{"compound": "I adatom on Ni/Si-terminated NiSi(111) with 2.6 PF3 per nm² preadsorbed", "system": "1.16 nm² cell", "method": "RPBE//rev-vdW-DF2", "remark": "the same calculation in rev-vdW-DF2 missed its lab check on clean surfaces", "adsorption energy E_ads (negative = bound) [eV]": -2.09, "ΔE_ads relative to the clean surface (positive = weaker adsorption) [eV]": 0.24}
{"compound": "α-cristobalite SiO2(101) surface with 4.9 single silanol groups per nm²", "system": "band of the antisymmetric Si-O stretch of O bonded to two Si (one mode per cell) at the reacting site before the step O-SiMe3* + SiCl4 → O-SiCl3* + SiMe3Cl (earlier: SiMe3(NMe2) binds at O-H and loses NMe2 as HNMe2), 1.6 nm² cell", "method": "GGA-PBEsol", "remark": "not checked against measurements; rough, from few k-points", "sum of the two in-plane components of the infrared intensity per cell [km/mol]": 12}
{"compound": "ZnInGaO4", "space_group": "R3m", "system": "Co on Zn's site, ordered model, neutral, 3 unpaired electrons, 1e20 defects/cm³", "method": "PBEsol (partly with r2SCAN force constants) + T-matrix and Boltzmann transport", "remark": "the same calculation in r2SCAN missed its lab check; leaves out scattering by the defect's spin or reorientation; the real, disordered material conducts heat much less well; sensitive to a small gap between the defect's levels", "mean phonon-defect scattering rate at 0.5 THz (force-constant perturbation only) [ns⁻¹]": 0.00056, "mean phonon-defect scattering rate at 1 THz (force-constant perturbation only) [ns⁻¹]": 0.011, "mean phonon-defect scattering rate at 1.5 THz (force-constant perturbation only) [ns⁻¹]": 0.075, "mean phonon-defect scattering rate at 2 THz (force-constant perturbation only) [ns⁻¹]": 0.28, "mean phonon-defect scattering rate at 3 THz (force-constant perturbation only) [ns⁻¹]": 5.6, "mean phonon-defect scattering rate at 4 THz (force-constant perturbation only) [ns⁻¹]": 5.3}
{"compound": "the gas-phase ion-pair formation e⁻ + MnCp(CO)(NCMe) → MnCp(NCMe)⁻ + CO⁺ + e⁻", "system": "NCMe: acetonitrile", "method": "B2GP-PLYP-D3(BJ)//ωB97X-D3(BJ)", "remark": "not checked against measurements; a ground state's spin is unsure; spin-contaminated; an electronic state is unsure", "thermodynamic threshold energy at 0 K [eV]": 14.55}